Hf3N (P6322, no. 182), (11-21) face by r²SCAN → surface energy 2.18 J/m2
LaMoO4Cl (lanthanum chloride molybdate) (Pc, no. 7) by HSE → computed Eg^dir 4.14 eV